Ga2 S3 (Imm2, orthorhombic), (100) surface, film thickness 9.1 Å by SCAN => conduction band minimum below the vacuum level 3.98 eV
monoclinic Y2O3, (100) surface, film thickness 18.2 Å by GGA-PBEsol => conduction band minimum below the vacuum level 1.56 eV; vs measured: Y2O3 (Ia-3): electron affinity 1.84 eV
O3 Pd1 Sr2, film, in (001) orientation,, roughly 13 Å in thickness, outermost Sr sites occupied by Ba by optB88-vdW => conduction band minimum below the vacuum level 1.89 eV
stishovite (SiO2) (P42/mnm, tetragonal), (001) surface, film thickness 5.4 Å by GGA-PBE => conduction band minimum below the vacuum level 3.54 eV; vs measured: SiO2 (amorphous): electron affinity 0.9 eV (300 K, approximate)